Computed values

Ni3CuGe4 in Pm / r2SCAN+rVV10 / energy of formation: -0.17 eV per atom
Al5In4Be4LiSi6N20 (100) in Pc, No. 7 / r2SCAN (remark: may be polar) / surface energy: 2.39 J/m²
Zr2ScO3 (10-10) in P-62m, No. 189 / r2SCAN / surface energy: 1.78 J/m²
Al11Ag3O18 in C2/m, No. 12 / r2SCAN / theoretical least direct gap: 2.74 eV
Hf2Ta4Co6Si in R-3m, double counting: fixed, bands: r2scan, kelvin: 600 / r2SCAN+DMFT at 600 K with a fixed double counting / magnetic ions' share of the states at the poorer edge of the gap by DMFT, taken as 0 if there is no gap or a wide band sets it: 0.00 %
zinc pyrovanadate in P-1, No. 2 / r2SCAN / net moment: 0.00 μB per atom
Fe4ZrSi2 in P42/mnm, No. 136 / PBEsol / theoretical band gap: 0.00 eV
MoSr2O4 in Cmce, No. 64, u: 3.5, j: 0.35, bands: r2scan, kelvin: 600 / r2SCAN+DMFT on the frontier bands at 600 K with U = 3.5 eV and J = 0.35 eV / instantaneous local moment along one axis by DMFT on the frontier bands: 1.94 μB
Ge5RuO12 in Cmmm, No. 65 / r2SCAN / bulk modulus: 254 GPa
Lu3O4 in P21/c / r2SCAN / volume: 15.1 Å³ per atom
SrCu4O3 in Pmmm / r2SCAN / largest atomic moment: 0.51 μB / magnetisation: 0.00 T / size of the spin polarisation at Fermi level: 0.00 % / lead of parallel spins over the best other order: -104 meV per magnetic atom
Y2MoO5 in P-1 / r2SCAN / volume: 13.1 Å³ per atom
Co3Ge in Fm-3m, No. 225 / r2SCAN / bulk modulus: 199 GPa
In4B in C2/m, No. 12 / r2SCAN / volume: 22.7 Å³ per atom
BaBiCuF7 in P1 / r2SCAN / volume: 14.5 Å³ per atom
Pd7Ni2Sb in C2/m, No. 12 / r2SCAN / density: 11.07 g/cm³ / energy above competing phases: 59 meV/atom / cohesive energy: 4.19 eV/atom / states at Fermi level: 0.67 per eV per atom